Relaxed structures from a DFT study of C on Ga's site at the As core of the Frank partial of vacancy type in GaAs (F-43m)

They can include metastable forms and reference structures, such as a clean host or a free molecule. Learned potentials proposed many of the starting structures, and made any amorphous part.

The defect in the dipole's cell (As308CGa307, charge +1), relaxed in r2SCAN:
616
Lattice="21.3215 -21.2769 -1.8854 20.0624 21.2769 1.9412 0 0 16.0337" pbc="T T T"
Ga 26.282 -11.058 0.034
As 26.286 -8.6 0.037
Ga 28.54 -7.651 0.012
As 33.075 -7.521 0.049
Ga 7.863 -6.62 0.04
As 28.517 -5.239 0.025
Ga 24.01 -4.55 0.045
As 7.899 -4.15 0.027
Ga 30.557 -3.907 0.039
Ga 10.264 -3.595 -0.045
Ga 3.335 -2.965 0.026
As 24.107 -2.115 0.043
Ga 29.553 -1.717 0.033
Ga 26.374 -1.237 0.026
Ga 12.556 -0.64 0.039
As 3.472 -0.486 0.035
As 37.698 -0.363 0.048
As 19.09 -18.344 0.088
Ga 21.475 -17.582 0.09
As 21.576 -15.119 0.069
Ga 23.936 -14.347 0.053
Ga 16.939 -14.093 0.075
As 23.961 -11.883 0.05
As 16.993 -11.623 0.07
Ga 19.341 -10.945 0.065
Ga 12.43 -10.387 0.076
As 19.373 -8.493 0.063
As 12.44 -7.927 0.086
Ga 21.697 -7.755 0.055
Ga 14.801 -7.351 0.064
Ga 35.265 -6.29 0.064
As 21.707 -5.309 0.056
As 14.83 -4.903 0.067
Ga 17.189 -4.319 0.068
As 35.273 -3.758 0.056
Ga 37.628 -2.861 0.058
As 17.247 -1.899 0.089
Ga 19.569 -1.168 0.07
Ga 15.112 2.159 0.214
As 12.753 1.823 0.968
As 11.925 4.13 1.469
Ga 7.358 3.523 1.88
As 7.364 6.096 1.915
Ga 9.595 7.247 1.943
As 9.613 9.792 1.898
Ga 27.47 -14.323 2.021
As 27.478 -11.82 2.032
Ga 29.713 -10.706 1.988
As 29.774 -8.229 2.015
Ga 25.149 -7.779 2.043
Ga 31.89 -6.822 2.04
As 25.152 -5.327 2.045
Ga 27.415 -4.412 2.028
As 31.89 -4.307 2.041
As 4.488 -3.837 2.03
Ga 6.872 -3.16 2.045
Ga 34.048 -2.952 2.049
As 27.734 -1.979 2.031
As 7.127 -0.66 2.048
As 34.06 -0.317 2.04
Ga 4.773 0.308 2.021
Ga 38.936 0.451 2.049
Ga 31.873 0.987 2.029
As 23.004 1.176 2.048
Ga 25.314 1.948 2.035
As 4.936 2.799 1.994
As 32.154 3.473 2.02
Ga 34.537 4.032 2.022
As 25.318 4.356 2.025
Ga 27.661 4.93 2.02
Ga 14.165 5.238 1.98
Ga 20.873 5.315 2.034
As 34.647 6.523 2.011
As 27.733 7.365 2.005
As 14.049 7.618 1.957
As 20.865 7.752 1.997
Ga 30.11 7.873 2.006
Ga 23.181 8.489 1.999
Ga 16.321 8.571 1.978
As 30.126 10.333 1.997
As 23.197 10.93 1.984
As 16.297 11.009 1.96
Ga 11.687 11.25 1.951
Ga 25.536 11.614 1.988
Ga 18.608 11.858 1.971
As 25.562 14.061 1.976
As 18.626 14.312 1.959
Ga 20.967 15.098 1.967
As 21.027 17.556 1.957
As 22.662 -18.409 2.097
Ga 17.926 -17.488 2.091
As 25.117 -15.155 2.057
As 18.055 -15.007 2.078
Ga 20.418 -14.277 2.075
As 20.473 -11.812 2.067
As 13.544 -11.322 2.069
Ga 22.81 -11.05 2.057
Ga 15.893 -10.697 2.072
As 22.837 -8.591 2.055
As 15.914 -8.238 2.072
Ga 18.266 -7.613 2.068
As 8.961 -7.544 2.051
Ga 11.309 -6.934 2.06
As 18.291 -5.174 2.072
Ga 20.609 -4.452 2.062
As 11.313 -4.438 2.06
Ga 13.704 -4.009 2.054
As 20.692 -2.014 2.064
As 13.666 -1.561 2.075
Ga 23.004 -1.252 2.052
Ga 16.093 -1.048 2.071
As 16.308 1.336 2.126
Ga 18.577 2.11 2.071
As 18.586 4.538 2.053
As 12.694 1.752 3.476
As 10.824 6.517 3.91
As 19.951 20.869 3.945
Ga 26.279 -11.057 4.041
As 26.285 -8.598 4.046
As 12.444 -7.911 4.04
Ga 28.528 -7.627 4.018
As 33.07 -7.494 4.047
As 28.509 -5.222 4.033
Ga 30.556 -3.904 4.042
Ga 3.338 -2.957 4.026
Ga 29.552 -1.716 4.015
Ga 26.381 -1.247 4.049
As 3.473 -0.475 4.002
Ga 1.138 0.395 3.994
As 30.535 0.487 4.038
Ga 35.351 0.51 4.035
As 26.409 1.136 4.049
Ga 15.06 2.135 4.041
As 8.536 2.745 3.986
As 35.609 3.045 4.03
Ga 3.732 3.647 3.978
As 28.743 4.115 4.043
As 21.945 4.454 4.043
Ga 31.128 4.481 4.037
Ga 24.25 5.195 4.047
Ga 17.436 5.366 4.031
As 31.213 6.942 4.016
Ga 33.575 7.49 4.018
As 24.288 7.626 4.003
As 17.444 7.789 3.993
Ga 12.794 8.098 3.979
Ga 26.626 8.286 3.988
Ga 19.748 8.594 3.998
As 12.874 10.584 3.953
As 26.651 10.721 3.986
As 19.751 11.037 3.98
Ga 29.024 11.269 3.998
Ga 15.097 11.72 3.966
Ga 22.08 11.8 3.984
As 15.133 14.21 3.953
As 22.115 14.253 3.973
Ga 24.467 14.971 3.981
Ga 17.449 15.111 3.961
As 17.487 17.583 3.95
Ga 19.855 18.392 3.956
As 19.094 -18.343 4.1
Ga 21.48 -17.583 4.101
As 21.576 -15.119 4.081
Ga 23.934 -14.346 4.069
Ga 16.94 -14.097 4.08
As 23.96 -11.882 4.062
As 16.995 -11.627 4.073
Ga 19.343 -10.945 4.072
Ga 12.438 -10.373 4.057
As 19.376 -8.493 4.07
Ga 21.702 -7.758 4.062
Ga 14.8 -7.322 4.071
Ga 7.86 -6.621 4.059
Ga 35.265 -6.279 4.061
As 21.712 -5.311 4.063
As 14.818 -4.865 4.074
Ga 24.018 -4.555 4.053
Ga 17.183 -4.307 4.074
As 7.899 -4.146 4.062
As 35.272 -3.751 4.052
Ga 37.627 -2.857 4.063
As 24.111 -2.12 4.057
As 17.237 -1.886 4.065
Ga 19.562 -1.16 4.056
Ga 12.655 -0.611 4.139
As 37.698 -0.36 4.052
Ga 8.273 0.189 4.126
As 19.586 1.271 4.104
Ga 21.888 2.019 4.056
As 15.159 4.527 4.061
Ga 10.261 -3.603 4.167
Ga 10.863 3.758 4.253
As 10.339 -1.173 4.808
Ga 28.621 1.823 4.8
Ga 9.53 7.402 5.806
As 7.329 6.188 5.928
As 9.566 9.907 5.878
Ga 11.676 11.288 5.93
Ga 29.689 -10.655 5.993
As 29.763 -8.189 6.025
Ga 31.888 -6.802 6.045
As 4.467 -3.835 6.036
As 27.756 -1.984 6.048
As 34.122 -0.346 6.048
Ga 4.652 0.353 6.019
Ga 31.934 0.865 6.038
Ga 25.241 1.904 6.045
As 4.935 2.834 5.988
As 32.153 3.409 6.028
Ga 7.348 3.655 5.997
Ga 34.523 4.023 6.032
As 25.36 4.335 6.032
Ga 27.686 5.064 6.026
Ga 20.822 5.3 6.034
As 34.646 6.515 6.024
As 14.01 7.499 5.985
As 27.72 7.462 6.011
As 20.868 7.74 5.997
Ga 30.114 7.893 6.013
Ga 16.257 8.514 5.995
Ga 23.183 8.487 6.002
As 30.135 10.35 6.005
As 23.196 10.928 5.99
As 16.28 10.97 5.973
Ga 25.54 11.596 5.996
Ga 18.59 11.841 5.98
As 25.564 14.049 5.988
As 18.62 14.301 5.967
Ga 20.963 15.095 5.973
As 21.029 17.556 5.961
As 22.676 -18.405 6.11
Ga 17.923 -17.486 6.099
As 25.116 -15.147 6.082
As 18.054 -15.003 6.087
Ga 20.416 -14.274 6.084
Ga 27.462 -14.301 6.063
As 20.474 -11.81 6.077
As 27.471 -11.801 6.054
As 13.534 -11.301 6.074
Ga 22.812 -11.047 6.069
Ga 15.891 -10.704 6.073
As 22.84 -8.589 6.067
As 15.912 -8.251 6.064
Ga 25.154 -7.779 6.057
As 8.973 -7.559 6.058
Ga 18.263 -7.617 6.072
Ga 11.354 -7.064 6.072
As 25.156 -5.328 6.058
As 18.285 -5.18 6.073
As 11.399 -4.629 6.074
Ga 20.604 -4.459 6.066
Ga 27.423 -4.417 6.051
As 31.886 -4.289 6.051
Ga 13.723 -3.947 6.084
Ga 6.832 -3.131 6.05
Ga 34.063 -2.963 6.056
As 20.662 -2.023 6.067
As 13.828 -1.484 6.12
Ga 22.98 -1.266 6.058
Ga 16.193 -1.015 6.087
As 6.925 -0.588 6.054
Ga 38.944 0.452 6.058
As 22.96 1.162 6.057
As 16.066 1.387 6.146
Ga 18.402 2.12 6.084
As 18.516 4.544 6.054
Ga 13.912 5.066 6.092
As 12.08 3.458 6.341
As 10.366 -1.148 7.341
Ga 28.623 1.825 7.273
As 10.671 6.888 7.857
As 12.867 10.652 7.944
As 7.905 -4.147 8.036
Ga 10.266 -3.587 7.976
Ga 3.345 -2.949 8.04
Ga 26.381 -1.246 8.043
As 3.486 -0.464 8.047
Ga 8.311 0.242 7.953
Ga 1.146 0.4 8.028
As 30.535 0.488 8.038
As 26.415 1.137 8.037
As 8.57 2.854 8.021
As 35.608 3.044 8.037
Ga 3.752 3.655 7.999
As 28.746 4.121 8.01
As 21.932 4.451 8.033
Ga 31.132 4.482 8.016
Ga 24.24 5.192 8.012
As 31.214 6.944 8.016
Ga 33.572 7.505 8.021
As 24.281 7.623 8.011
As 17.465 7.78 7.987
Ga 12.81 8.195 7.953
Ga 26.621 8.279 8.031
Ga 19.758 8.59 7.993
As 26.644 10.713 8.01
As 19.755 11.034 7.983
Ga 29.016 11.259 8.008
Ga 15.103 11.75 7.965
Ga 22.081 11.799 7.99
As 15.134 14.234 7.957
As 22.113 14.253 7.979
Ga 24.462 14.971 7.984
Ga 17.454 15.123 7.966
As 17.493 17.594 7.956
Ga 19.865 18.401 7.963
As 19.975 20.879 7.954
As 19.089 -18.341 8.104
Ga 21.474 -17.579 8.105
As 21.572 -15.116 8.092
Ga 23.929 -14.34 8.087
Ga 16.941 -14.09 8.09
As 23.961 -11.878 8.077
As 16.994 -11.619 8.081
Ga 26.28 -11.05 8.068
Ga 19.343 -10.943 8.08
Ga 12.429 -10.388 8.09
As 26.288 -8.594 8.066
As 19.374 -8.491 8.077
As 12.44 -7.928 8.099
Ga 21.701 -7.756 8.071
Ga 28.541 -7.642 8.058
As 33.064 -7.469 8.059
Ga 14.803 -7.356 8.066
Ga 7.863 -6.622 8.053
Ga 35.265 -6.269 8.073
As 21.71 -5.31 8.07
As 28.517 -5.233 8.06
As 14.83 -4.915 8.061
Ga 24.016 -4.554 8.062
Ga 17.184 -4.317 8.079
Ga 30.558 -3.905 8.063
As 35.271 -3.744 8.07
Ga 37.628 -2.855 8.072
As 24.11 -2.12 8.058
As 17.241 -1.898 8.1
Ga 29.554 -1.717 8.054
Ga 19.56 -1.17 8.083
Ga 12.681 -0.557 8.121
As 37.696 -0.359 8.063
Ga 35.35 0.509 8.061
As 19.577 1.262 8.054
Ga 21.878 2.016 8.057
Ga 10.713 4.391 8.136
As 15.144 4.505 8.116
Ga 17.412 5.354 8.071
Ga 14.959 2.111 8.257
As 12.588 1.777 8.929
Ga 9.447 7.573 9.816
As 14.108 7.66 9.939
As 9.521 10.022 9.918
Ga 11.676 11.323 9.936
As 4.496 -3.83 10.042
Ga 6.883 -3.154 10.04
As 7.156 -0.639 10.024
Ga 4.793 0.322 10.029
Ga 31.873 0.987 10.047
Ga 25.315 1.945 10.048
As 4.953 2.822 10.018
As 32.155 3.473 10.037
Ga 7.358 3.619 10.021
Ga 34.537 4.032 10.039
As 25.321 4.354 10.029
Ga 27.663 4.929 10.032
Ga 20.85 5.308 10.039
As 7.343 6.188 9.964
As 34.648 6.523 10.027
As 27.732 7.364 10.02
As 20.864 7.745 10.007
Ga 30.109 7.87 10.022
Ga 23.179 8.485 10.012
Ga 16.353 8.592 9.977
As 30.126 10.329 10.012
As 23.196 10.928 9.998
As 16.312 11.028 9.97
Ga 25.535 11.613 10.003
Ga 18.618 11.87 9.982
As 25.563 14.062 9.99
As 18.635 14.323 9.973
Ga 20.976 15.108 9.981
As 21.037 17.567 9.972
As 22.656 -18.41 10.11
Ga 17.924 -17.487 10.108
As 25.113 -15.157 10.091
As 18.052 -15.005 10.097
Ga 20.414 -14.275 10.097
Ga 27.462 -14.317 10.082
As 20.47 -11.81 10.087
As 27.471 -11.815 10.079
As 13.543 -11.324 10.083
Ga 22.808 -11.048 10.082
Ga 15.893 -10.698 10.086
Ga 29.697 -10.687 10.084
As 22.836 -8.589 10.077
As 15.912 -8.241 10.083
As 29.77 -8.215 10.08
Ga 25.149 -7.776 10.071
As 8.956 -7.557 10.062
Ga 18.264 -7.616 10.082
Ga 11.302 -6.948 10.074
Ga 31.888 -6.811 10.073
As 25.152 -5.326 10.069
As 18.289 -5.177 10.083
As 11.311 -4.46 10.076
Ga 20.608 -4.454 10.075
Ga 27.418 -4.416 10.066
As 31.888 -4.299 10.07
Ga 13.716 -4.089 10.077
Ga 34.048 -2.948 10.069
As 20.689 -2.017 10.076
As 27.737 -1.982 10.061
As 13.694 -1.688 10.089
Ga 23.002 -1.255 10.065
Ga 16.082 -1.08 10.099
As 34.06 -0.315 10.058
Ga 38.935 0.454 10.063
As 23.004 1.173 10.058
As 16.268 1.309 10.118
Ga 18.537 2.095 10.08
As 18.559 4.524 10.05
Ga 14.004 5.273 10.116
As 11.58 4.778 10.512
As 12.718 1.556 11.467
As 10.868 6.884 11.666
Ga 12.912 8.284 11.913
As 12.893 10.708 11.947
Ga 3.337 -2.962 12.036
Ga 29.553 -1.718 12.044
As 3.466 -0.481 11.996
Ga 1.135 0.395 12.002
Ga 15.049 2.104 12.044
As 35.608 3.045 12.047
Ga 3.724 3.643 12.005
As 21.957 4.449 12.034
Ga 24.259 5.193 12.05
As 31.212 6.941 12.032
Ga 33.574 7.489 12.034
As 24.285 7.624 12.018
As 17.464 7.787 11.996
Ga 26.623 8.282 12.003
Ga 19.764 8.594 12.013
As 26.646 10.716 12.001
As 19.758 11.039 11.992
Ga 29.019 11.259 12.012
Ga 15.133 11.773 11.971
Ga 22.085 11.803 11.999
As 15.144 14.246 11.964
As 22.12 14.258 11.987
Ga 24.473 14.975 11.996
Ga 17.462 15.129 11.974
As 17.492 17.596 11.964
Ga 19.86 18.399 11.97
As 19.95 20.875 11.955
As 19.09 -18.345 12.115
Ga 21.475 -17.586 12.118
As 21.573 -15.122 12.102
Ga 23.932 -14.351 12.099
Ga 16.936 -14.096 12.098
As 23.957 -11.885 12.087
As 16.99 -11.625 12.091
Ga 26.273 -11.054 12.078
Ga 19.338 -10.945 12.09
Ga 12.435 -10.38 12.073
As 26.282 -8.596 12.076
As 19.371 -8.493 12.087
As 12.442 -7.922 12.056
Ga 21.696 -7.756 12.08
Ga 28.531 -7.637 12.081
As 33.07 -7.501 12.072
Ga 14.804 -7.351 12.098
Ga 7.855 -6.635 12.067
Ga 35.267 -6.278 12.08
As 21.707 -5.31 12.08
As 28.512 -5.23 12.076
As 14.827 -4.907 12.104
Ga 24.011 -4.551 12.072
Ga 17.185 -4.324 12.092
As 7.888 -4.166 12.064
Ga 30.558 -3.908 12.076
As 35.273 -3.75 12.07
Ga 37.629 -2.856 12.08
As 24.107 -2.117 12.073
As 17.244 -1.905 12.084
Ga 19.564 -1.17 12.073
Ga 26.376 -1.243 12.065
Ga 12.669 -0.762 12.134
As 37.698 -0.359 12.068
Ga 8.226 0.116 12.149
As 30.535 0.486 12.056
Ga 35.35 0.509 12.054
As 26.408 1.139 12.064
As 19.583 1.26 12.102
Ga 21.885 2.015 12.063
As 8.515 2.622 12.059
As 28.742 4.114 12.058
As 15.204 4.495 12.057
Ga 31.127 4.48 12.053
Ga 17.472 5.361 12.054
Ga 10.252 -3.634 12.184
Ga 10.957 3.206 12.249
As 10.322 -1.212 12.824
Ga 28.621 1.822 12.816
Ga 9.582 7.189 13.795
As 7.352 6.068 13.94
As 14.049 7.552 13.94
As 9.625 9.766 13.901
Ga 29.748 -10.784 14.038
As 6.862 -0.684 14.044
Ga 4.619 0.319 14.026
As 4.908 2.797 13.999
As 32.151 3.409 14.046
As 25.359 4.338 14.044
As 18.592 4.534 14.041
Ga 27.686 5.062 14.041
Ga 20.881 5.301 14.037
As 34.644 6.515 14.041
As 27.718 7.461 14.028
As 20.873 7.742 14.018
Ga 30.112 7.891 14.03
Ga 16.308 8.546 13.994
Ga 23.187 8.488 14.021
As 30.132 10.346 14.021
As 23.195 10.927 14.007
As 16.296 10.996 13.981
Ga 11.678 11.275 13.952
Ga 25.539 11.591 14.011
Ga 18.607 11.854 13.992
As 25.559 14.042 14.003
As 18.626 14.311 13.981
Ga 20.968 15.098 13.987
As 21.029 17.558 13.975
As 22.665 -18.413 14.125
Ga 17.923 -17.488 14.117
As 25.139 -15.167 14.092
As 18.05 -15.005 14.105
Ga 20.411 -14.276 14.102
Ga 27.505 -14.331 14.068
As 20.468 -11.811 14.094
As 27.486 -11.833 14.066
As 13.532 -11.303 14.092
Ga 22.804 -11.046 14.087
Ga 15.89 -10.709 14.097
As 22.832 -8.587 14.084
As 15.911 -8.257 14.097
As 29.795 -8.284 14.055
Ga 25.143 -7.773 14.076
As 8.968 -7.561 14.075
Ga 18.261 -7.621 14.093
Ga 11.352 -7.079 14.088
Ga 31.892 -6.837 14.079
As 25.149 -5.322 14.076
As 18.285 -5.185 14.095
As 11.397 -4.647 14.093
Ga 20.602 -4.46 14.086
Ga 27.413 -4.403 14.07
As 31.894 -4.315 14.076
Ga 13.727 -3.989 14.109
As 4.443 -3.862 14.051
Ga 6.805 -3.189 14.058
Ga 34.065 -2.972 14.078
As 20.663 -2.024 14.086
As 27.749 -1.972 14.067
As 13.832 -1.523 14.141
Ga 22.98 -1.263 14.075
Ga 16.201 -1.04 14.105
As 34.121 -0.35 14.067
Ga 38.944 0.449 14.074
Ga 31.934 0.865 14.056
As 22.958 1.165 14.068
As 16.091 1.363 14.134
Ga 25.238 1.908 14.058
Ga 18.43 2.112 14.089
Ga 7.345 3.49 14.103
Ga 34.522 4.023 14.05
Ga 14.066 5.137 14.08
As 12.038 3.667 14.439
Ga 28.621 1.825 15.29
As 10.257 -1.152 15.35
C 11.526 4.893 15.824
As 10.861 6.701 15.851
Ga 12.931 8.239 15.947
Ga 8.103 0.246 15.964
Ga 1.14 0.391 16.047
As 8.632 2.648 16.01
Ga 3.741 3.63 16.012
As 28.742 4.121 16.029
As 15.327 4.534 16.047
Ga 31.129 4.482 16.034
Ga 24.252 5.193 16.033
As 31.212 6.944 16.034
Ga 33.57 7.504 16.039
As 24.283 7.624 16.031
As 17.469 7.802 16.01
Ga 26.622 8.279 16.049
Ga 19.768 8.603 16.017
As 12.888 10.672 15.963
As 26.643 10.713 16.028
As 19.756 11.042 16.002
Ga 29.014 11.259 16.025
Ga 15.126 11.763 15.981
Ga 22.082 11.797 16.009
As 15.141 14.24 15.975
As 22.104 14.246 15.997
Ga 24.451 14.954 16.001
Ga 17.461 15.126 15.983
As 17.494 17.595 15.973
Ga 19.866 18.399 15.979
As 19.976 20.876 15.967
As 30.533 0.488 16.055
Ga 35.35 0.506 16.078
As 26.41 1.145 16.053
As 19.589 1.264 16.071
Ga 21.89 2.019 16.074
As 35.608 3.041 16.054
As 21.948 4.453 16.057
Ga 17.57 5.387 16.056
